LAK predicts that Hf3Al4B2 (R32) (remark: doubtful: the cell and its end members may not have kept one structure) has an enthalpy of mixing ΔH_mix from the P6/mmm end members HfB2 and HfAl2 of 352.0 meV/atom.